{"formula": "Rb2NaRhI4Br2", "sg": "C2/m", "xc": "GGA-PBEsol", "remark": "without LO-TO splitting", "top zone-centre optical mode [cm^-1]": 244}
{"formula": "Ba2SnGe", "sg": "Amm2", "xc": "MS2", "electronic DOS in a window of about ±0.2 eV centered on the Fermi energy [states/eV per atom]": 0.358, "mean magnitude of the group velocity on the Fermi surface [10⁵ m/s]": 3.117}